Simulation summary

compound; space group; system; method; remark; ⁸⁹Y isotropic hyperfine coupling constant [MHz]; ⁸⁹Y uniaxial hyperfine constant (A∥ − a_iso)/2 [MHz]
cubic Y2O3; Ia-3; F on O's site next to N on O's site, charge -1, spin 1/2, about C1 symmetry, nucleus: Y with 6 O at 2.28 to 2.34 Å, 3.84 Å from the atom with the most spin; r²SCAN on HSE06 geometries; "hardly checked against measurements for such a metal; this charge is never the stable one; the orbital term is left out, and may be large; the isotropic part lacks core polarization"; -24.9; -1.35